Simulation summary

Q: What does LAK + Boltzmann transport with a constant mean free path give for monoclinic Ca2Pt2Ge [C2/c, No. 15] (r2SCAN-optimized geometry with lattice parameters b < c < a) (remark: the same calculation in r2SCAN missed its lab check; the mean Hall coefficient's sign depends on the scattering that is assumed; so anisotropic that a polycrystal's value can lie far from the mean)?
A: The ordinary weak-field Hall coefficient at 295 K (negative if electron-like) (averaged over directions) is 0.085 ×10⁻¹⁰ m³/C.

Q: What does RPBE + harmonic transition-state theory on rescaled r²SCAN geometries and vibrations give for N(i) migration in cubic Cu [Fm-3m, No. 225] (remark: the same calculation in r2SCAN missed its lab check on diffusivities)?
A: The log10 of the diffusivity in m²/s (100 °C) is -18.1, the log10 of the diffusivity in m²/s (400 °C) is -12.5, the log10 of the diffusivity in m²/s (800 °C) is -9.9, the activation energy of diffusion (Arrhenius slope at 400 °C) is 0.93 eV and the log10 of the diffusion prefactor D0 in m²/s (400 °C) is -5.5.

Task: estimate the PBEsol on r²SCAN geometries result for interstitial Mg in amorphous GeO2 (charge state 0, averaged over the lowest-energy site in each cell) (remark: not checked against measurements; a learned potential made the glass).
Answer: solution energy (against bulk Mg) -3.07 eV and solution energy (against a free Mg atom) -4.79 eV

Task: estimate the r²SCAN-D4//ωB97X-D3(BJ) result for the gas-phase dissociative electron attachment e⁻ + SiMe2(NEtMe) → SiMe2 + NEtMe⁻ (remark: not checked against measurements).
Answer: thermochemical threshold energy at 0 K 2.44 eV

Q: What does r²SCAN+rVV10 on rescaled r²SCAN geometries give for the F(i) defect in orthorhombic TiSi [Pnma, No. 62] (most favorable position, F surrounded by 4 Ti and 4 Si atoms, with respect to F in gaseous F2) (remark: not checked against measurements)?
A: The solution energy (without zero-point energy) is -0.65 eV and the solution energy (with zero-point energy from r2SCAN) is -0.61 eV.

Q: What does LDA on r²SCAN+rVV10 geometries give for a free-standing (001) slab of polar orthorhombic (Pca21) Hf0.5Zr0.5O2 with 6 cation layers (polar axis c, Hf and Zr in alternate planes, 1×2 cell, with 2 × (OH⁻ added on the positive face and H⁺ added on the negative face), doped with 1 Ti for Hf per 53 Å² cell, dopants in the outermost cation layer at the polarization's negative face) (remark: not checked against measurements)?
A: The solution energy (taking up rutile TiO2 and giving off monoclinic HfO2) is -0.400 eV per Ti.

Q: What does ωB97M-V//r²SCAN+rVV10 give for iPrOH adsorbed on amorphous SiO2 with 4.1 Si-CH3 per nm² (adsorbed without dissociation, 0.69/nm²) (remark: not checked against measurements; one small patch, and a learned potential made the glass)?
A: The adsorption energy (negative if bound) is -0.57 eV.

Task: estimate the G0W0@r²SCAN + r²SCAN relaxation energies result for the Ge(Be) defect in wurtzite BeO (remark: not converged with the cell's size; an unsure finite-size correction; a charge may not be stable; the host's gap may be too narrow; not checked against measurements).
Answer: transition level above valence band (-3/-4) 9.35 eV

Q: What does RPBE on r²SCAN+rVV10 geometries give for one Mo atom on free-standing graphene with a six-atom hole (one ring) whose 6 rim atoms each carry one H (remark: the same calculation in r2SCAN+rVV10 missed its lab check; a lower state that displaces an atom of the sheet isn't counted)?
A: The binding energy (at its deepest site, against the free atom, positive if bound) is 0.23 eV and the energy relative to an adatom on the pristine sheet (at its deepest site) is -0.41 eV.

Q: What does HSE give for Sc- and Nb-codoped o-HfO2 (Pca2₁), Sc at 12.5% and Nb at 12.5% of the cation sublattice (at zero stress, single quasirandom Hf24Sc4Nb4O64 supercell without domain walls, tensor axes: 1 long axis, 3 along P (P = 0 in fluorite)) (remark: not checked against measurements)?
A: The elastic constant C44 is 93 GPa, the elastic constant C55 is 81 GPa and the elastic constant C66 is 125 GPa.

Q: What does rev-vdW-DF2 give for the band of the antisymmetric Al-N stretch of NH bonded to three Al (mixed with the skeletal bend at NH bonded to three Al; skeletal bend at Al bonded to three N and O; 9 modes per cell) on AlN(10-10), with one OH on each top Al and one H on each top N (0.9 nm² cell)?
A: The mean length of the stretching bonds is 1.894 Å.

Q: What does transition-state theory on optB88-vdW//r²SCAN+rVV10 give for bis(tert-butylimido)bis(dimethylamido)molybdenum adsorbed on a full inhibitor layer of bis(dimethylamino)dimethylsilane (bound by SiMe2(NMe2)2 + H* → SiC4H12N* + C2H7N; 1.8 per nm²), less one molecule per cell, on a-Al2O3 slab with 7.2 surface OH per nm² (1.11 nm² supercell, gas pressure 10 Pa) (remark: not checked against measurements; crowded by its periodic images; it binds more strongly between the inhibitors; one patch of a glass that a learned potential made; rates may be too high at low temperature; the slab has a lower form; with estimated vibrations)?
A: The log10 of the equilibrium fractional coverage by the intact molecule, ignoring reactions (250 °C) is -1.1.

Task: estimate the rev-vdW-DF2 result for the reaction CH3CHCH2* → CH3CCH2* + H* on Al-terminated γ-TiAl(110).
Answer: C-H distance in the transition state (breaking bond) 1.51 Å, magnitude of the transition state's imaginary frequency (rigid slab) 995 cm-1, net Bader charge on the adsorbate in the transition state -1.98 e and zero-point correction to the forward barrier -0.19 eV

Task: estimate the scalar-relativistic MP2 result for the isolated neutral Al–La diatomic system (lowest state found, referenced to the free atoms) (remark: not checked against measurements).
Answer: interaction energy (1.2 Å apart) 69.87 eV, interaction energy (1.3 Å apart) 48.02 eV, interaction energy (1.4 Å apart) 32.57 eV, interaction energy (1.5 Å apart) 21.83 eV, interaction energy (1.6 Å apart) 14.46 eV and interaction energy (1.8 Å apart) 5.973 eV

Task: estimate the GGA-PBEsol result for a 180° ferroelectric domain wall lying in the (31-40) plane of wurtzite CdS (an IDB* broken by a kink at every 3.5 cells, which steps forward by shifting these kinks along, with both directions across the polar axis strained by -3%) (remark: not checked against measurements).
Answer: wall energy 141.9 mJ/m², barrier for the whole wall to move one step 66.4 mJ/m² and change in polarization across the wall 119.2 μC/cm²

Task: estimate the DLPNO-CCSD(T)/CBS//B3LYP-D4 plus ωB97M-V/SMD solvation result for the aq. reaction producing CH3COOH + Si(OH)(SiH3)(OSiH3)2 from CH3C(O)OOH + Si(OH)(SiH3)2(OSiH3) (1 mol dm⁻³ in pure water, undissociated forms, no explicit solvent) (remark: checked against only a few measurements).
Answer: Gibbs energy of reaction at 25 °C -556.4 kJ/mol

Q: What does r²SCAN give for an N atom in an interstitial site of the asymmetric 70° (10 -6 -4 1)/(8 -6 -2 -9) GB in hcp Ru (number 118 of 130 candidate sites, most stable first, ranked by a machine-learned force field, solute areal density 0.99 nm⁻²) (remark: not checked against measurements)?
A: The segregation energy from its most stable site in bulk Ru (negative if bound) is -0.21 eV.

Q: What does DD-PBE0 on HSE06 geometries give for Ga on N's site in wurtzite GaN [P63mc] (charge +1, spin 3/2, about C3v symmetry, nucleus: Ga with 4 N at 1.92 to 1.95 Å, 4.99 Å from the atom with the most spin, mean of 6 alike) (remark: the isotropic part lacks core polarization)?
A: The isotropic ⁶⁹Ga hyperfine coupling a is 11.1 MHz and the axial ⁶⁹Ga hyperfine coupling b (A∥ = a + 2b) is 1.25 MHz.

Task: estimate the GGA-PBEsol result for yttrium-doped wurtzite Al0.83Sc0.17N (2.08% of cation sites) (zero stress, one Al39Sc8YN48 special quasirandom structure (SQS)) (remark: not checked against measurements).
Answer: lattice constant a 3.199 Å and lattice constant c 5.020 Å

Task: estimate the r²SCAN+rVV10 result for the etch step *WO2Cl + *Cl → WO2Cl2(g) (the W is an adatom, and takes Cl from the terrace) on W(110) with 5.3 Cl per nm² on its terrace (1.13 nm² cell) (remark: not checked against measurements).
Answer: reaction energy (to the separated products) 4.55 eV, reaction energy (to the adsorbed products, before desorption) 1.01 eV, desorption energy of the gaseous product 3.54 eV, reaction energy (to the adsorbed product in its lowest form found) -0.19 eV and desorption energy of the gaseous product (from its lowest adsorbed form found) 4.73 eV

Q: What does r²SCAN + a Boltzmann size-effect model give for L10 MgIn ((100)-oriented single crystal, current direction [010], completely diffuse boundary scattering at the surfaces) (remark: not checked against measurements; its bulk resistivity comes from a calculation that missed its lab check)?
A: The square-wire resistivity at 295 K (5 nm wide) is 14.3 μΩ cm, the square-wire resistivity at 295 K (10 nm wide) is 9.60 μΩ cm and the square-wire resistivity at 295 K (20 nm wide) is 7.28 μΩ cm.

Task: estimate the HISS result for three-coordinated Si defect (2 × N, 1 × O neighbors) near the interface of Si(001) with Si4O5N2 (4.1 Å into the amorphous Si4O5N2 from interface 1, total charge 0, reaction: Si-H + H2O → Si-OH + H2) (remark: one path at one site in one model; an end point may not be fully relaxed; not checked against measurements).
Answer: forward barrier 0.07 eV, reverse barrier 2.00 eV and reaction energy (final less initial state) -1.92 eV

Task: estimate the HSE result for wurtzite-type AlN with lithium substituted on 12.5% and hafnium on 25% of the cation sites (unstressed single-domain crystal, disorder represented by a single Al30Hf12Li6N48 quasirandom cell) (remark: not checked against measurements).
Answer: elastic constant C11 281 GPa, elastic constant C12 131 GPa, elastic constant C13 121 GPa, elastic constant C33 157 GPa and elastic constant C44 106 GPa

Task: estimate the r²SCAN result for tetragonal WSi2 [I4/mmm, No. 139] (C11b, [100](010) shear, all other σij = 0) (remark: not checked against measurements; approximate; only a few wavevectors were tested).
Answer: true stress at the first instability (by a soft phonon) 27.6 GPa and engineering shear strain at the first instability 14.4 %